HSE06@PBE run on ordered CdS0.5Te0.5 [No. 8] finished: theoretical min. direct gap = 0.844 eV
LDA run on PbCdI4 [No. 156] finished: theoretical min. direct gap = 2.006 eV